Calculated properties

| crystal | symmetry | case | expt. | method | remark | net magnetic moment μ [Bohr magnetons per atom] |
|---|---|---|---|---|---|---|
| monoclinic CuTaO$_{3}$ | No. 12 | - | - | r2SCAN+U | - | 0.00 |
| monoclinic Ni$_{5}$Pt$_{2}$ | No. 12 | - | - | DFT (r2SCAN) | - | 0.67 |
| GaSb | - | - | - | DFT (r2SCAN) | - | 0.00 |
| monoclinic Cu$_{2}$CoO$_{4}$ | No. 12 | - | - | DFT (r2SCAN) | - | 0.43 |
| hexagonal ZrNi$_{3}$Ga$_{2}$ | No. 194 | - | - | DFT (r2SCAN) | the magnetic order is undecided | 0.00 |
| rhombohedral AlF$_{3}$ | - | - | - | DFT (r2SCAN) | - | 0.00 |
| PdAl2 | Fm-3m | - | - | revTPSS | - | 0.00 |
| triclinic (C$_{4}$H$_{4}$N$_{2}$)(C$_{2}$I$_{2}$) | No. 2 | - | - | r2SCAN+rVV10 | - | 0.00 |
| monoclinic Sr$_{3}$La(CN$_{2}$)$_{2}$F$_{5}$ | No. 8 | - | - | hybrid DFT (HSE06) | - | 0.00 |
| monoclinic YCu$_{2}$O$_{4}$ | No. 15 | - | - | r2SCAN+U | - | 0.00 |
| omega-Zr | No. 191 | - | - | DFT (r2SCAN) | - | 0.00 |
| tetragonal YRu$_{2}$Si$_{2}$ | No. 139 | without spin polarization | - | DFT (r2SCAN) | - | 0.00 |
| rhombohedral V$_{3}$N$_{2}$ | No. 167 | - | - | DFT (r2SCAN) | - | 0.00 |
| TiCrAs | P-62m | - | - | DFT (r2SCAN) | - | 0.70 |
| Nb3Rh | Pm-3n | - | - | DFT (r2SCAN) | - | 0.00 |
| monoclinic SrLaZnRuO$_{6}$ | No. 4 | - | - | DFT (r2SCAN) | - | 0.00 |
| rhombohedral BaAl$_{2}$H$_{8}$ | No. 166 | - | - | DFT (r2SCAN) | - | 0.00 |
| Rb2Th2Te5 | Cmce | - | - | r2SCAN+rVV10 | - | 0.00 |
| rhombohedral La$_{4}$Pd$_{3}$Pb$_{4}$ | No. 146 | - | - | DFT (r2SCAN) | - | 0.00 |
| Heusler Co2TiAl | Fm-3m | - | saturation moment per atom = 0.177 μB (at 4.2 or 5 K) | DFT (r2SCAN) | - | 0.00 |
| monoclinic K$_{2}$Pb$_{2}$Se$_{3}$ | No. 15 | - | - | r2SCAN+rVV10 | - | 0.00 |
| trigonal Sr$_{3}$ZnAs$_{2}$O$_{9}$ | No. 164 | - | - | r2SCANh | - | 0.00 |
| tetragonal Ti$_{6}$MoCo$_{5}$ | No. 123 | - | - | DFT (r2SCAN) | the magnetic order is undecided | 0.32 |
| monoclinic Mg$_{3}$Se$_{2}$S | No. 9 | - | - | DFT (r2SCAN) | - | 0.00 |
| TiNiGe | Pnma | - | - | DFT (r2SCAN) | - | 0.00 |
| D019 Mg$_{3}$Al | - | - | - | DFT (r2SCAN) | - | 0.00 |
| monoclinic BaP$_{2}$ | No. 14 | - | - | DFT (r2SCAN) | - | 0.00 |
| Ti6InBi | Pm-3 | - | - | DFT (PBEsol) | - | 0.00 |
| orthorhombic PrPt$_{3}$In$_{2}$ | No. 62 | - | - | DFT (r2SCAN) | 4f moments left out | 0.00 |
| hexagonal MnPd$_{5}$ | No. 189 | - | - | DFT (r2SCAN) | - | 0.93 |
| cubic Mg$_{17}$Al$_{12}$ | No. 217 | - | - | DFT (r2SCAN) | - | 0.00 |
| trigonal BaCa$_{2}$MgSi$_{2}$O$_{8}$ | No. 147 | - | - | DFT (r2SCAN) | - | 0.00 |